DFT results

Q: What does r²SCAN give for amorphous silicon boron oxynitride (Si0.67B0.33O0.597N0.825) (remark: a learned potential made the glass)?
A: The static dielectric constant is 6.20.

Task: estimate the r²SCAN result for amorphous Se0.55Ga0.3Si0.15 (remark: a learned potential made the glass).
Answer: static dielectric constant 10.9

Task: estimate the r2SCAN with HSE06's shift result for amorphous Te0.87Ge0.13 (remark: a learned potential made the glass).
Answer: refractive index at 1550 nm 4.818

Task: estimate the r2SCAN with HSE06's shift result for amorphous hafnium aluminum oxynitride (Hf0.9Al0.1O0.78N0.78) (remark: a learned potential made the glass).
Answer: theoretical band gap energy by the Tauc method 3.29 eV and refractive index at 633 nm 2.439

Q: What does r2SCAN with HSE06's shift give for amorphous Se0.63Ge0.37 (remark: a learned potential made the glass; this method failed a lab check: Tauc gap, between like materials)?
A: The theoretical band gap energy by the Tauc method is 1.34 eV.

Q: What does HSE06 give for amorphous S0.61As0.2Ge0.19 (remark: a learned potential made the glass)?
A: The theoretical Eg excluding tail states is 2.93 eV.

Task: estimate the r²SCAN result for amorphous silicon tantalum lanthanum oxynitride (Si0.43Ta0.37La0.2O1.042N0.695) (remark: a learned potential made the glass).
Answer: formation energy E_f -2.275 eV atom⁻¹

Task: estimate the r2SCAN+rVV10 result for amorphous silicon calcium aluminum oxynitride (Si0.64Ca0.28Al0.08O0.84N0.56) (remark: a learned potential made the glass).
Answer: density ρ 2.850 g cm⁻³, elastic modulus 119 GPa, mean cationic coordination number ⟨CN⟩ 4.61, bond length (mean) 1.976 Å and ΔEf -2.34 eV atom⁻¹

Task: estimate the r2SCAN+rVV10 result for amorphous C40B25Si21N14 at 2.907 g/cm³ (remark: a learned potential made the glass).
Answer: elastic modulus 321 GPa, mean coordination 3.73, bond length (mean) 1.692 Å, ΔEf -0.00850 eV atom⁻¹ and pressure 6.3 GPa

Task: estimate the r2SCAN+rVV10 result for amorphous SiCNH (atomic ratio Si:C:N:H = 15:15:20:50, ρ = 2.302 g/cm³) (remark: a learned potential made the glass).
Answer: elastic modulus 139 GPa, mean coordination 3.70, bond length (mean) 1.734 Å, ΔEf -0.405 eV atom⁻¹ and pressure 13 GPa

Task: estimate the r2SCAN+rVV10 result for amorphous Ga0.52Mg0.25Zn0.15Ge0.08O1.34 (remark: a learned potential made the glass).
Answer: density ρ 4.759 g cm⁻³, elastic modulus 112 GPa, mean cationic coordination number ⟨CN⟩ 4.59, bond length (mean) 1.936 Å and ΔEf -2.13 eV atom⁻¹

Q: What does r²SCAN give for amorphous Zr0.5Ti0.3Nb0.2O2.1 (remark: a learned potential made the glass)?
A: The static dielectric constant is 27.0.

Q: What does r2SCAN+rVV10 give for amorphous Hf71Zr20Y9 oxide (remark: a learned potential made the glass)?
A: The density ρ is 8.219 g cm⁻³, the elastic modulus is 137 GPa, the mean cationic coordination number ⟨CN⟩ is 6.44, the bond length (mean) is 2.131 Å and the ΔEf is -3.72 eV atom⁻¹.

Task: estimate the r2SCAN+rVV10 result for amorphous Si17Te56Se27 (remark: a learned potential made the glass).
Answer: density ρ 4.685 g cm⁻³, elastic modulus 16.4 GPa, mean coordination 2.42, bond length (mean) 2.548 Å and ΔEf -0.0829 eV atom⁻¹

Q: What does r2SCAN with HSE06's shift give for amorphous Si0.51B0.39P0.1O1.85 (remark: a learned potential made the glass)?
A: The theoretical band gap energy by the Tauc method is 8.03 eV and the refractive index at 633 nm is 1.472.

Q: What does r²SCAN give for amorphous silicon aluminum oxynitride (Si0.75Al0.25O1.364N0.341) (remark: a learned potential made the glass)?
A: The static dielectric constant is 4.87.

Task: estimate the r2SCAN+rVV10 result for amorphous hafnium silicon aluminum oxynitride (Hf0.54Si0.39Al0.07O0.786N0.786) (remark: a learned potential made the glass).
Answer: density ρ 7.079 g cm⁻³, elastic modulus 151 GPa, mean cationic coordination number ⟨CN⟩ 5.06, bond length (mean) 1.986 Å and ΔEf -2.36 eV atom⁻¹

Q: What does r²SCAN give for amorphous Si0.54La0.4B0.06O1.77 (remark: a learned potential made the glass)?
A: The static dielectric constant is 11.8.

Task: estimate the r²SCAN result for amorphous Fe63B22Zr15 (remark: a learned potential made the glass).
Answer: density ρ 7.096 g cm⁻³, mean coordination 11.9, bond length (mean) 2.556 Å and ΔEf -0.0534 eV atom⁻¹

Task: estimate the r2SCAN with HSE06's shift result for amorphous Te0.38Se0.35Ge0.27 (remark: a learned potential made the glass; this method failed a lab check: Tauc gap, between like materials).
Answer: theoretical band gap energy by the Tauc method 0.914 eV

Task: estimate the r2SCAN+rVV10 result for amorphous Ge50Si20S30 (remark: a learned potential made the glass).
Answer: density ρ 3.755 g cm⁻³, elastic modulus 64.2 GPa, mean coordination 3.38, bond length (mean) 2.367 Å and ΔEf -0.0892 eV atom⁻¹

Q: What does r²SCAN give for amorphous silicon lanthanum strontium oxynitride (Si0.54La0.4Sr0.06O1.491N0.166) (remark: a learned potential made the glass)?
A: The static dielectric constant is 12.8.

Task: estimate the r2SCAN+rVV10 result for amorphous Si90Al10 oxynitride with 20% N (remark: a learned potential made the glass).
Answer: density ρ 2.545 g cm⁻³, elastic modulus 112 GPa, mean cationic coordination number ⟨CN⟩ 4.03, bond length (mean) 1.668 Å and ΔEf -2.52 eV atom⁻¹

Q: What does r²SCAN give for amorphous La50Hf28Pb22 oxide (remark: a learned potential made the glass)?
A: The static dielectric constant is 24.6.

Q: What does r2SCAN with HSE06's shift give for amorphous Bi0.61Si0.39O1.7 (remark: a learned potential made the glass)?
A: The theoretical band gap energy by the Tauc method is 3.81 eV and the refractive index at 633 nm is 2.066.

Q: What does r²SCAN give for amorphous Nb0.69Ti0.31O2.34 (remark: a learned potential made the glass)?
A: The static dielectric constant is 26.6.

Q: What does r2SCAN with HSE06's shift give for amorphous Sb25Ag7Ge7Se61 (remark: a learned potential made the glass)?
A: The refractive index at 1550 nm is 3.156.

Task: estimate the r2SCAN with HSE06's shift result for amorphous Si0.56B0.27K0.17O1.61 (remark: a learned potential made the glass).
Answer: theoretical band gap energy by the Tauc method 7.05 eV and refractive index at 633 nm 1.469

Q: What does r²SCAN give for amorphous silicon boron oxynitride (Si0.73B0.27O0.399N0.977) (remark: a learned potential made the glass)?
A: The static dielectric constant is 6.75.

Q: What does r2SCAN with HSE06's shift give for amorphous Ge32Se68 (remark: a learned potential made the glass; this method failed a lab check: Tauc gap, between like materials)?
A: The theoretical band gap energy by the Tauc method is 1.36 eV.

Task: estimate the r²SCAN result for amorphous Si0.53Ge0.47Ox (remark: a learned potential made the glass).
Answer: static dielectric constant 4.36

Q: What does r2SCAN+rVV10 give for amorphous silicon yttrium aluminum oxynitride (Si0.59Y0.3Al0.11O0.568N0.818) (remark: a learned potential made the glass)?
A: The density ρ is 3.747 g cm⁻³, the elastic modulus is 158 GPa, the mean cationic coordination number ⟨CN⟩ is 4.73, the bond length (mean) is 1.994 Å and the ΔEf is -2.12 eV atom⁻¹.